Calculated properties

Within r²SCAN, MnCoRhZn (F-43m) is found to have an unscreened intraband plasma energy of 3.71 eV, a lowest bulk plasmon energy of 14.37 eV, an absorptance averaged over the solar spectrum in the opaque limit of 41 %, a light transmittance τv of a 10 nm layer of 19 % and an absorptive part ε2 of the interband dielectric function averaged from 800 to 2500 nm of 35.
tetragonal calcium disilicide was studied in r²SCAN, where its imaginary dielectric function ε2 (interband only) at 3 eV equals 12 and its imaginary dielectric function ε2 (interband only) at 5 eV equals 7.5.
Within r²SCAN, SnGaAuPdBa (P4/nmm, tetragonal) is found to have an orbital-resolved DOS at EF for Sn 5p (eV⁻¹ per Sn atom) of 0.70.
C11H11ClNO5Re (Pc, monoclinic) was studied in r²SCAN+rVV10, where its Vzz at the N nucleus equals -5.56 ×10²¹ V/m², its electric field gradient asymmetry η at the nitrogen nucleus equals 0.07, its magnitude of CQ(N) equals 2.75 MHz, its highest N NQR frequency equals 2.11 MHz, its Vzz at the Re nucleus equals -17.5 ×10²¹ V/m² and its electric field gradient asymmetry η at the rhenium nucleus equals 0.98.
ScZr3Mo8 (R3m) was studied in r²SCAN, where its shear modulus equals 62.3 GPa, its modulus of elasticity equals 169 GPa, its Poisson's ratio (μ) equals 0.35, its density equals 8.27 g/cc, its bulk modulus of elasticity equals 190 GPa and its universal elastic anisotropy index equals 0.06.
Within r²SCAN+U, triiron tetraoxide (Fe3O4) (Cmcm, orthorhombic) is found to have a stiffness coefficient c11 of 386 GPa, a stiffness coefficient c12 of 122 GPa, a stiffness coefficient c13 of 123 GPa, a stiffness coefficient c22 of 351 GPa, a stiffness coefficient c23 of 126 GPa and a stiffness coefficient c33 of 302 GPa.
Nb3GeC (Cmcm, orthorhombic) was studied in r²SCAN, where its bulk elastic modulus equals 220 GPa.
Fe3Ni4Al (I4/mmm) was studied in r²SCAN with spin–orbit coupling, where its nickel orbital moment m_orb for S ∥ c equals 0.039 Bohr magnetons and its orbital moment per Ni atom (M ∥ a) equals 0.033 Bohr magnetons.
Na2PHS4 (Pmn2_1, orthorhombic) was studied in r²SCAN+rVV10, where its formation energy from the elements equals -0.73 eV atom⁻¹.
Within r²SCAN, CuAg2S2 (Immm, orthorhombic) (remark: elastically unstable) is found to have a stiffness coefficient c11 of 122 GPa, a stiffness coefficient c12 of 35.8 GPa, a stiffness coefficient c13 of 57.3 GPa, a stiffness coefficient c22 of 101 GPa, a stiffness coefficient c23 of 68.1 GPa and a stiffness coefficient c33 of 111 GPa.
Within r²SCAN, K2B4O5(OH)4·H2O (P-1, triclinic) is found to have a stiffness coefficient c44 of 15.2 GPa, a stiffness coefficient c55 of 12.1 GPa, a stiffness coefficient c66 of 13.6 GPa, a stiffness coefficient c14 of -1.7 GPa, a stiffness coefficient c15 of -4.3 GPa and a stiffness coefficient c16 of 1.0 GPa.
Within r²SCAN, Nb5Ta4Zr (P4/mmm, tetragonal) is found to have a stiffness coefficient c11 of 244 GPa, a stiffness coefficient c12 of 130 GPa, a stiffness coefficient c13 of 135 GPa, a stiffness coefficient c33 of 228 GPa, a stiffness coefficient c44 of 37.2 GPa and a stiffness coefficient c66 of 36.4 GPa.
Within r²SCAN+U, NiLa2BaO5 (Immm, orthorhombic) is found to have an energy separation to the next valence band of the same spin of 0.11 eV.
Mn2As3 (C2/m, monoclinic) was studied in r²SCAN, where its μ_0M_s equals 0.78 T and its P(EF) equals 54 %.
Within r²SCAN+rVV10 shifted to the HSE06 gap, Sn2Te5 (C2/m, monoclinic) is found to have a calculated onset–gap separation (E_onset − E_gap) of 0.43 eV, a direct optical absorption onset E_onset at 10 μm⁻¹ of 1.23 eV, an α_dir(589 nm) of 82 per μm and an ideal solar cell efficiency for a 0.5 μm thick absorber with direct absorption only of 6.8 %.
ZrCo2Ge4O12 (P4/nbm, tetragonal) was studied in r²SCAN+U, where its bulk/shear modulus ratio equals 2.36, its longitudinal speed of sound equals 6.68 km/s, its transverse sound velocity equals 3.48 km/s, its average speed of sound equals 3.89 km/s, its Debye temperature TD equals 513 K and its minimum lattice thermal conductivity κ_min equals 1.5 W/mK.
Li2Mn2Br7 (C2/m) was studied in r²SCAN+U+rVV10, where its dNN(Mn–Br) equals 2.49 Å and its dNN(Li–Br) equals 2.63 Å.
Within r²SCAN, InZnGd (P6_3/mmc, hexagonal) is found to have a DOS at the Fermi level of 0.43 per eV per atom.
Within r²SCAN+rVV10, C8H6Br2CuN2 (C2/m) is found to have a Vzz at the Cu nucleus of -8.44 ×10²¹ V/m², an electric field gradient asymmetry η at the copper nucleus of 0.27, a magnitude of CQ(Cu) of 44.9 MHz, a highest Cu NQR frequency of 22.7 MHz, a Vzz at the N nucleus of -5.86 ×10²¹ V/m² and an electric field gradient asymmetry η at the nitrogen nucleus of 0.38.
Within r²SCAN, RaSc2Se4O12 (P-1, triclinic) is found to have an occupation n_3d per Sc atom of 1.2, an occupied Sc 3d band center relative to the valence band maximum of -3.14 eV, an occupation n_4p per Se atom of 2.1, an occupied Se 4p band center relative to the valence band maximum of -4.75 eV, an occupation n_2p per O atom of 4.9 and an occupied O 2p band center relative to the valence band maximum of -2.51 eV.
Within r²SCAN+rVV10, ZrMnS4 (P2/m, monoclinic) is found to have an effective electron mass along a* of 0.70 m_e, an electron effective mass along b of 0.89 m_e and an electron effective mass along the c axis of 8.3 m_e.
Within r²SCAN+rVV10, LiCSO3F3 (P21/c) is found to have a stiffness coefficient c46 of -1.8 GPa.
Within HSE, CaTl3Na3Cl8 (R-3m, rhombohedral) is found to have a calculated energy gap of 3.83 eV.
Within r²SCAN, VPdPt (Imm2) is found to have a mean Bader effective charge QB of V of 1.24 e, a mean Bader effective charge QB of Pd of -0.42 e and a mean Bader effective charge QB of Pt of -0.82 e.